According to rev-vdW-DF2, the (10-11) face of Li$_{2}$SrAg$_{2}$P$_{2}$ [R-3m] (3.7-Å-thick slab) has a work function of 3.4 eV.
According to optB88-vdW, the (010) face of Ca$_{4}$AgCuN$_{2}$ [Amm2] (5.3-Å-thick slab) has a work function of 3.1 eV.
According to PBEsol, the (11-20) face of BaSrF$_{2}$ [R-3m] (6.6-Å-thick slab) has a work function of 2.1 eV.
At the HISS level, the (100) surface of CaMnRuSi2 [I-4m2] (6.0 Å film) shows a work function of 4.0 eV.
According to r²SCAN, the (010) face of Ta$_{5}$Co [Cmmm] (13.3-Å-thick slab) has a work function of 4.7 eV.
According to PBEsol, the (11-20) face of Ti$_{2}$PtCuAl$_{2}$ [P-6m2] (8.7-Å-thick slab) has a work function of 4.7 eV.
At the vdW-DF3-opt1 level, the (10-10) face of RhNi$_{2}$Te$_{6}$ [P-31m] (17.5-Å-thick slab) shows a work function of 5.1 eV.
At the r²SCAN level, the (10-10) face of Ni$_{5}$Al [P-62m] (3.7-Å-thick slab) shows a work function of 4.3 eV.
At the HSE06 level, the (100) face of VCr$_{8}$ [I4/mmm] (17.0-Å-thick slab) (remark: doubtful: a missing or small moment may come from starting with too little spin, or none) shows a work function of 4.2 eV.
At the HSE06 level, the (101) face of BaScP [P4/nmm] (7.8-Å-thick slab) shows a work function of 2.3 eV.
At the HSE06 level, a (110) film of Y4AgAl3 (about 10 Å thick, with Cd for the outermost Al) shows a work function of 3.6 eV.
According to vdW-DF3-opt2, the (11-20) face of PdWP$_{2}$ [P6$_{3}$/mmc] (8.5-Å-thick slab) has a work function of 5.0 eV.
At the r²SCAN level, the (110) face of Fr$_{2}$NbBr$_{6}$ [Fm-3m] (11.4-Å-thick slab) shows a work function of 4.3 eV.
At the PBEsol level, a (100) thin film of WPt$_{2}$Ni (thickness ≈ 10 Å, indexed as {110} in the underlying tetragonal cell) shows a work function of 5.4 eV.
According to HSE12, the (110) face of Ti$_{2}$WAl [Fm-3m] (4.5-Å-thick slab) has a work function of 4.0 eV.
At the mBEEF level, the (110) face of MgZrPtAg [F-43m] (9.3-Å-thick slab) shows a work function of 4.0 eV.